formula & case & theory & remark & kt2 (electromechanical coupling) [%] \\
\hline
wurtzite AlN containing 25 at.% iron relative to total cations & stress-free, Al36Fe12N48 SQS supercell, one configuration & r2SCAN+rVV10 & this method missed its lab check; the gap is narrow, which makes responses unsure; an electronic state is unsure & 5.3 \\
wurtzite ZnS containing 33.3 at.% cadmium relative to total cations & stress-free, Zn32Cd16S48 SQS supercell, one configuration & DFT-PBEsol & not checked against measurements & 0.7 \\
wurtzite ZnO containing 25 at.% calcium relative to total cations & (0001) film, biaxial strain ε = +2%, one quasi-random cation arrangement in a Zn36Ca12O48 cell & DFT-r2SCAN & not checked against measurements & 22.3 \\
wurtzite Zn0.67Mg0.33O with Ge on 4.17% of the cation sites and compensating vacancies on 4.17% of the cation sites & stress-free, one quasi-random Zn28Mg16Ge2O48 cell & DFT-r2SCAN & not checked against measurements & 15.3 \\
wurtzite ZnO with Co on 16.7% of the cation sites & stress-free, one quasi-random Zn40Co8O48 cell & DFT-HSE06 & not checked against measurements; an electronic state is unsure & 6.8 \\
wurtzite GaN with Ca on 16.7% of the cation sites and Si on 16.7% of the cation sites & (0001) film at 0% biaxial strain, one quasi-random Ga32Ca8Si8N48 cell & DFT (LDA) & not checked against measurements & 2.5 \\
wurtzite GaN with Be on 4.17% of the cation sites and Zr on 4.17% of the cation sites & stress-free, one quasi-random Ga44Be2Zr2N48 cell & DFT (LDA) & not checked against measurements & 2.1 \\
cation-deficient wurtzite Zn0.67Mg0.33O with 4.17% of cation sites vacant to compensate Ga on 8.33% of cation sites & stress-free, Zn26Mg16Ga4O48 SQS supercell, one configuration & DFT-PBEsol & not checked against measurements & 18.9 \\
wurtzite GaN containing 4.17 at.% iron relative to total cations & stress-free, Ga46Fe2N48 SQS supercell, one configuration & DFT (LDA) & not checked against measurements & 1.6 \\